Computed values

We ran HSEsol on cubic Ba6N2AsP (space group Fm-3m) (remark: doubtful: it includes the strain energy of another functional's geometry) and found that its alloy formation enthalpy from the Pm-3m parent compounds Ba3NAs and Ba3NP is 0.446 meV atom⁻¹.